Calculated properties

Crystal  Symmetry  Case  Method  Remark  Result  observed
Mn$_{2}$FeGa  No. 123  -  PET-OMat-S (machine-learned potential)  doubtful: it relaxed to a cell whose proportions differ from the given one's by over 8%  bulk modulus 138 GPa  -
MgMnSe$_{2}$  No. 129  4:4 superlattice  PBEsol+DMFT  not the ground state  largest lasting moment of a d shell in the paramagnet 4.814 μB; largest instantaneous moment of a d shell 4.833 μB  -
CaLaCu$_{2}$Si$_{4}$  No. 38  -  DFT-LDA  -  density of states within about 0.4 eV of the Fermi level 0.324 states/eV per atom  -
chalcopyrite ZnSiSb$_{2}$  -  -  M06-2X  -  theoretical band gap 3.06 eV  -
NbFe$_{2}$Pt  No. 123  -  DFT (PBEsol)  -  net moment 0.68 μB/atom  -
alpha′-Ag$_{3}$In  No. 221  -  SG4  -  energy of formation -0.06 eV/atom  -
Sb$_{2}$S$_{2}$Te  -  two-dimensional (2D) nanosheet, bilayer, 180° twist, S on top of S  r2SCAN+D3(BJ)  -  ionization energy 5.94 eV  -
1T-manganese diselenide  -  -  rev-vdW-DF2  -  net moment 0.90 μB/atom  MnSe2 (P-3m1): saturation moment per atom = 1.3 μB (monolayer, film, approximate, MBE-grown on GaSe-seeded GaAs)
Pd$_{3}$Pt$_{3}$Cu$_{4}$  No. 10  1:1 superlattice  DFT (PBEsol)  -  energy of formation -0.05 eV/atom  -
monoclinic ordered ReAl0.5Ga0.5Si  P2_1/m  m/n superlattice, m = 2, n = 2  r2SCAN-L  doubtful  mean electron mass 0.55 m_e  -
ZrTiTaVN$_{2}$  No. 25  1:1 superlattice  r2SCAN meta-GGA  -  volume 12.8 Å³/atom  -
CoNiGa$_{2}$  No. 123  4:4 superlattice  DFT (PBEsol)  -  density of states within about 0.4 eV of the Fermi level 0.545 states/eV per atom  -